CoNpI6 (space group C2/m) was studied in DFT-HSE06, where its calculated minimum direct energy gap equals 2.00 eV.

I₆Na₂TlY (space group R3) was studied in r2SCAN+rVV10, where its calculated minimum direct energy gap equals 3.36 eV and its calculated SOC-corrected band gap equals 2.93 eV.

Within DFT-HSE06, Cl₆In₂TlTm (space group R-3) (remark: 4f levels left out) is found to have a calculated minimum direct energy gap of 3.63 eV, a calculated SOC-corrected band gap of 3.55 eV and a calculated direct band gap with SOC of 3.55 eV.

Br₄ClCs (space group I4₁/amd) was studied in DFT-HSE06, where its calculated minimum direct energy gap equals 2.37 eV and its calculated SOC-corrected band gap equals 2.33 eV.

Rb₄SiTe₄ (space group P4₂/nmc) was studied in r2SCAN+rVV10, where its calculated minimum direct energy gap equals 2.01 eV and its calculated SOC-corrected band gap equals 1.86 eV.

C₇H₁₃N₅ (space group P-1) was studied in DFT-HSE06, where its calculated minimum direct energy gap equals 6.95 eV and its calculated SOC-corrected band gap equals 6.90 eV.

F₁₂Fr₂LiPd₃ (space group R-3m) was studied in DFT-HSE06, where its calculated minimum direct energy gap equals 2.29 eV.

Within DFT-HSE06, KNaBeF4 (space group P21/m) is found to have a calculated minimum direct energy gap of 9.51 eV and a calculated SOC-corrected band gap of 9.39 eV.

Rb3Ce3ThSe8 (space group R-3m) was studied in DFT-HSE06, where its calculated minimum direct energy gap equals 3.02 eV.

Cl₆Hg₃Se₂U (space group C2/m) was studied in DFT-HSE06, where its calculated minimum direct energy gap equals 2.47 eV.

Within DFT-HSE06, Ba₄Mn₃O₁₂Zr (space group R-3m) is found to have a calculated minimum direct energy gap of 3.90 eV.

Within DFT-HSE06, BrH₂O₂Pu (space group P2₁/m) is found to have a calculated minimum direct energy gap of 3.29 eV.